DFT results

Calculations on TaNb3Ru4 (P4/mmm) with PET-OMAD-S (machine-learned potential) yield an elastic constant C44 of 58.25 GPa, a Poisson's ratio (Hill) of 0.370, a polycrystalline longitudinal elastic wave velocity vl of 5.253 km/s, a shear sound speed (polycrystalline) of 2.384 km/s and a Debye temperature (elastic) of 320.7 K.

Calculations on BaAuAl2Ge (I4mm) with PET-MAD-S 1.6 (machine-learned potential) yield an elastic constant C44 of 57.10 GPa, a Poisson's ratio (Hill) of 0.229, a polycrystalline longitudinal elastic wave velocity vl of 4.241 km/s, a shear sound speed (polycrystalline) of 2.514 km/s and a Debye temperature (elastic) of 294.1 K.

With SevenNet-0 (machine-learned potential), we obtain for Ti5Ru (P4/mmm) (remark: doubtful: it relaxed to a cell whose proportions differ from the given one's by over 8%) an elastic constant C44 of 26.59 GPa, a Poisson's ratio (Hill) of 0.407, a polycrystalline longitudinal elastic wave velocity vl of 4.886 km/s, a shear sound speed (polycrystalline) of 1.937 km/s and a Debye temperature (elastic) of 257.3 K.

Calculations on RuIr2NiAl4 (P4mm) with MACE-MPA-0 (machine-learned potential) yield an elastic constant C44 of 118.2 GPa, a Poisson's ratio (Hill) of 0.281, a polycrystalline longitudinal elastic wave velocity vl of 6.006 km/s, a shear sound speed (polycrystalline) of 3.317 km/s and a Debye temperature (elastic) of 464.9 K.

Calculations on Cs2MgI4 (I4/mmm) with vdW-DF2 yield an elastic constant C44 of 2.33 GPa, a Poisson's ratio (Hill) of 0.340, a polycrystalline longitudinal elastic wave velocity vl of 2.267 km/s, a shear sound speed (polycrystalline) of 1.116 km/s and a Debye temperature (elastic) of 101.8 K.

With HSE06+D3, we obtain for Sb4Te3SeBr4 (P3m1) an elastic constant C44 of 6.61 GPa, an enthalpy of mixing ΔH_mix from the P3m1 end members SbTeBr and SbSeBr of 2.641 meV per atom and a Poisson's ratio (Hill) of 0.245.

With HSE06, we obtain for TiGeO4 (I41/a) an elastic constant C44 of 13.84 GPa and a Poisson's ratio (Hill) of 0.391.

With MACE-MPA-0 (machine-learned potential), we obtain for VPt8 (I4/mmm) an elastic constant C44 of 105.0 GPa, a maximum zone-centre vibrational frequency of the computational cell of 191.8 cm^-1, a Poisson's ratio (Hill) of 0.362, a polycrystalline longitudinal elastic wave velocity vl of 4.394 km/s, a shear sound speed (polycrystalline) of 2.046 km/s and a Debye temperature (elastic) of 276.3 K.

With PET-MAD-S 1.6 (machine-learned potential), we obtain for PbSnPo2 (R-3m) an elastic constant C44 of 31.84 GPa, a Poisson's ratio (Hill) of 0.366, a polycrystalline longitudinal elastic wave velocity vl of 2.505 km/s, a shear sound speed (polycrystalline) of 1.150 km/s and a Debye temperature (elastic) of 117.1 K.

Calculations on V6WO12 (R-3) with PET-OMat-S (machine-learned potential) yield an elastic constant C44 of 83.09 GPa, a Poisson's ratio (Hill) of 0.317, a polycrystalline longitudinal elastic wave velocity vl of 7.129 km/s, a shear sound speed (polycrystalline) of 3.689 km/s and a Debye temperature (elastic) of 556.7 K.

Calculations on HfZr3Se4H8 (R3m) with PBEsol yield an elastic constant C44 of 51.80 GPa, a maximum zone-centre vibrational frequency of the computational cell of 1396 cm^-1, an enthalpy of mixing ΔH_mix from the R3m end members HfSeH2 and ZrSeH2 of -0.528 meV per atom, a Poisson's ratio (Hill) of 0.232, a polycrystalline longitudinal elastic wave velocity vl of 5.524 km/s and a shear sound speed (polycrystalline) of 3.264 km/s.

Calculations on Cu2CrS4 (P-42m) with rVV10 yield an elastic constant C44 of 6.58 GPa and a Poisson's ratio (Hill) of 0.287.

Calculations on SrIr4Ga2Ge4 (I-42m) with PBEsol yield an elastic constant C44 of 102.8 GPa, a Poisson's ratio (Hill) of 0.263, a polycrystalline longitudinal elastic wave velocity vl of 4.964 km/s, a shear sound speed (polycrystalline) of 2.816 km/s and a Debye temperature (elastic) of 355.9 K.

With SevenNet-l3i5 (machine-learned potential), we obtain for BaPtTe (P6_3/mmc) an elastic constant C44 of 16.58 GPa, a Poisson's ratio (Hill) of 0.340, a polycrystalline longitudinal elastic wave velocity vl of 3.241 km/s, a shear sound speed (polycrystalline) of 1.598 km/s and a Debye temperature (elastic) of 171.7 K.

Calculations on VGeSb (P4/nmm) with PET-OMat-S (machine-learned potential) yield an elastic constant C44 of 90.57 GPa, a Poisson's ratio (Hill) of 0.219, a polycrystalline longitudinal elastic wave velocity vl of 5.620 km/s, a shear sound speed (polycrystalline) of 3.370 km/s and a Debye temperature (elastic) of 427.7 K.

With PBEsol, we obtain for La2AuGe (Fm-3m) an elastic constant C44 of 14.45 GPa, a Poisson's ratio (Hill) of 0.413, a polycrystalline longitudinal elastic wave velocity vl of 3.121 km/s, a shear sound speed (polycrystalline) of 1.202 km/s and a Debye temperature (elastic) of 137.6 K.

Calculations on HfWN (P3m1) with PET-OMat-S (machine-learned potential) yield an elastic constant C44 of 102.3 GPa, a Poisson's ratio (Hill) of 0.302, a polycrystalline longitudinal elastic wave velocity vl of 4.988 km/s, a shear sound speed (polycrystalline) of 2.659 km/s and a Debye temperature (elastic) of 369.2 K.

Calculations on K2Pb2Ge2O7 (P-3) with MACE-MPA-0 (machine-learned potential) yield an elastic constant C44 of 12.93 GPa, a Poisson's ratio (Hill) of 0.287, a polycrystalline longitudinal elastic wave velocity vl of 3.533 km/s, a shear sound speed (polycrystalline) of 1.932 km/s and a Debye temperature (elastic) of 241.0 K.

With PBEsol, we obtain for MgSc5Pt4 (P4/mmm) an elastic constant C44 of 54.51 GPa, a Poisson's ratio (Hill) of 0.314, a polycrystalline longitudinal elastic wave velocity vl of 3.929 km/s, a shear sound speed (polycrystalline) of 2.048 km/s and a Debye temperature (elastic) of 259.5 K.

Calculations on Ba2NH (P-3m1) with PET-OMAD-S (machine-learned potential) yield an elastic constant C44 of 17.95 GPa, a Poisson's ratio (Hill) of 0.262, a polycrystalline longitudinal elastic wave velocity vl of 3.061 km/s, a shear sound speed (polycrystalline) of 1.738 km/s and a Debye temperature (elastic) of 204.1 K.

Calculations on Ti4V2C3N3 (P3m1) with PET-MAD-S 1.6 (machine-learned potential) yield an elastic constant C44 of 192.4 GPa and a Poisson's ratio (Hill) of 0.225.

Calculations on La2Zr2O5Te2 (I4/mmm) with SevenNet-0 (machine-learned potential) yield an elastic constant C44 of 22.75 GPa, a Poisson's ratio (Hill) of 0.306, a polycrystalline longitudinal elastic wave velocity vl of 4.473 km/s, a shear sound speed (polycrystalline) of 2.364 km/s and a Debye temperature (elastic) of 286.6 K.

With MACE-MPA-0 (machine-learned potential), we obtain for V4Mo4Cr (I4/mmm) an elastic constant C44 of 74.58 GPa, a Poisson's ratio (Hill) of 0.343, a polycrystalline longitudinal elastic wave velocity vl of 7.041 km/s, a shear sound speed (polycrystalline) of 3.438 km/s and a Debye temperature (elastic) of 472.5 K.

Calculations on Hf4GaGeC2 (P-6m2) with MACE-MPA-0 (machine-learned potential) yield an elastic constant C44 of 101.5 GPa, a Poisson's ratio (Hill) of 0.253, a polycrystalline longitudinal elastic wave velocity vl of 4.822 km/s, a shear sound speed (polycrystalline) of 2.774 km/s and a Debye temperature (elastic) of 362.8 K.